Calculated properties

## cubic Cu2YMg (space group Fm-3m)
PBEsol results
mean density of states in a window of roughly ±0.2 eV centred on E_F: 0.793 states/eV per atom
average Fermi velocity: 4.482 10⁵ m/s

## tetragonal Ti2As(001) surface (space group I4/mmm), 21.1 Å film
optB88-vdW results
mean density of states in a window of roughly ±0.2 eV centred on E_F: 0.928 states/eV per atom